DFT results

- RhTe (space group P63/mmc), (20-21) surface: r²SCAN+rVV10 surface energy γ 0.72 J m-2
- Pd2PtCu4 (space group R-3m, rhombohedral): r²SCAN compression modulus 184 GPa